* rhombohedral Mn$_3$GeC [R-3m], Pb$_{Ge}$ defect, site fraction 1/7: DFT (LDA) (remark: doubtful: it includes the strain energy of another functional's geometry) substitution energy 0.61 eV